One Ar atom in WO$_3$ in non-crystalline form (static geometry at the minimum-energy site of one simulation cell, centre 3.2 Å from the closest atom of the guest-free glass, closest contact Ar···O = 3.26 Å) was studied in r2SCAN+rVV10 (remark: a learned potential made the glass; bonds of the glass change; its cells are open ones, with large voids; counted from a lower form of the glass), where its rigid-host harmonic ω$_{max}$ of the guest equals 70 cm^-1 and its 2nd highest harmonic vibrational wavenumber of the guest in the rigid glass equals 50 cm^-1. Within r2SCAN + T-matrix, a Ge-for-Zn substitution in rhombohedral indium gallium zinc oxide in R3m, rhombohedral (ordered host, defect in charge state +2) (remark: not checked against measurements; the defect's scattering is probably a little low; a charged defect's resonance can depend on the cell's size; the real, disordered material conducts heat much less well) is found to have a minimum resonant phonon-scattering frequency, sharp or broad, from the phase shifts δ(ω) of 4.1 THz. Within DD-PBE0 on HSE06 geometries, a pair made of a Ti-for-Hf substitution and an Y-for-Hf substitution in orthorhombic hafnium oxide in Pca2$_1$, orthorhombic (charge 0, spin 1/2, about C1 symmetry, nucleus: Hf with 7 O at 2.03 to 2.25 Å, 2.25 Å from the atom with the most spin) (remark: a lower, rearranged state exists; the electron may be partly the host's own) is found to have a local spin population from Voronoi analysis of -0.004 electrons. A Ga atom (bonded to 4 O; 2.77 Å from the defect) at interstitial H (charge +1; as a hydroxyl; nearest metals Ga at 2.4 Å, Zn at 2.5 Å, Zn at 2.6 Å, Ga at 2.8 Å and Ga at 3.1 Å) in amorphous gallium-zinc oxide (2:1 Ga:Zn) was studied in HSE06 on r2SCAN geometries (remark: such values missed their lab check; a learned potential made the glass), where its NQCC C_Q for Ga-71 equals 18.6 MHz.